DFT results

harmonic transition-state theory on rev-vdW-DF2 run on the reaction Ru(acac)2(CO)2* → Ru(acac)(CO)2* + acac* on Al-terminated RuAl(100) precovered with 1.9 acac per nm², 1.61 nm² cell, acac: acetylacetonate (remark: this method missed its lab check on clean surfaces' barriers; an adsorbed state may be short-lived; the barrier may be far too high, as the path may not begin at the reactant's lowest pose; may be too fast, as any rise to the separated fragments isn't counted) finished: base-10 logarithm of the forward reaction rate constant in s⁻¹ at 200 °C = -2.3, base-10 logarithm of the forward reaction rate constant in s⁻¹ at 300 °C = 0.5, base-10 logarithm of the forward reaction rate constant in s⁻¹ at 400 °C = 2.5
harmonic transition-state theory on optB88-vdW//rev-vdW-DF2 run on reaction Ir(EtCp)(CO)2* → Ir(CO)2* + (EtCp)* on Ir(111) precovered with 5.6 CO per nm², simulation cell of 1.61 nm² in the surface plane (remark: the same calculation in rev-vdW-DF2 missed its lab check on clean surfaces' barriers; may be too fast, as any rise to the separated fragments isn't counted) finished: base-10 logarithm of the forward reaction rate constant in s⁻¹ at 200 °C = 10.7, base-10 logarithm of the forward reaction rate constant in s⁻¹ at 300 °C = 11.2, base-10 logarithm of the forward reaction rate constant in s⁻¹ at 400 °C = 11.6
harmonic transition-state theory on optB88-vdW//rev-vdW-DF2 run on surface reaction (CH3)2NNH2_ads → N(CH3)2_ads + NH2_ads on Ru(0001) with a Cl precoverage of 5.9 × 10¹⁴ atoms/cm², simulation cell of 1.02 nm² in the surface plane (remark: the same calculation in rev-vdW-DF2 missed its lab check on clean surfaces' barriers; may be too fast, as any rise to the separated fragments isn't counted) finished: base-10 logarithm of the forward reaction rate constant in s⁻¹ at 200 °C = 6.6, base-10 logarithm of the forward reaction rate constant in s⁻¹ at 300 °C = 7.6, base-10 logarithm of the forward reaction rate constant in s⁻¹ at 400 °C = 8.3
harmonic transition-state theory on rev-vdW-DF2 run on reaction TiI* → Ti* + I* on Al-terminated γ-TiAl(110) precovered with 17.5 Al per nm², simulation cell of 1.37 nm² in the surface plane (remark: this method missed its lab check on clean surfaces' barriers) finished: base-10 logarithm of the forward reaction rate constant in s⁻¹ at 200 °C = 2.4, base-10 logarithm of the forward reaction rate constant in s⁻¹ at 300 °C = 4.1, base-10 logarithm of the forward reaction rate constant in s⁻¹ at 400 °C = 5.3, log10 of the backward rate constant in site⁻¹ s⁻¹ at 300 °C and unit coverages = 9.8